Computed values

Within r²SCAN+SOC, n-type carriers in TiZr3Pb4O12 (Pm, monoclinic) is found to have a Seebeck coefficient S at T = 600 K and doping concentration 1e+18 cm⁻³ of -624 μV K⁻¹, a Seebeck coefficient S at T = 600 K and doping concentration 1e+19 cm⁻³ of -430 μV K⁻¹, a Seebeck coefficient S at T = 600 K and doping concentration 1e+20 cm⁻³ of -259 μV K⁻¹ and a Seebeck coefficient S at T = 600 K and doping concentration 1e+21 cm⁻³ of -123 μV K⁻¹. Within HSE06+SOC, holes in Ba2Ta6O15(TeO3)2 (C2/m) is found to have a Seebeck coefficient S at T = 900 K and doping concentration 1e+18 cm⁻³ of 812 μV K⁻¹, a Seebeck coefficient S at T = 900 K and doping concentration 1e+19 cm⁻³ of 614 μV K⁻¹, a Seebeck coefficient S at T = 900 K and doping concentration 1e+20 cm⁻³ of 416 μV K⁻¹ and a Seebeck coefficient S at T = 900 K and doping concentration 1e+21 cm⁻³ of 217 μV K⁻¹.